First-principles data

Crystal; Symmetry; System; lab value; Functional; Remark; Result
InSbSTe2; R3m; -; -; PBEsol+D3(BJ); -; volume per atom 27 Å³ per atom
gallium monoarsenide (GaAs); -; (110) facet, thickness t = 22.0 Å; surface energy 0.86 J/m² (zinc-blende, (110) face); PBE+D3(BJ); doubtful: it includes the strain energy of another functional's geometry; surface energy σ 0.8 J/m^2